Calculated properties

r2SCAN+rVV10 predicts that Au on Sb's site in rhombohedral Sb2Te3 in R-3m has an Au–Te nearest-neighbour bond length for charge -2 of 2.64 Å and a distance of the Au atom from the lattice site, charge -2 of 1.24 Å.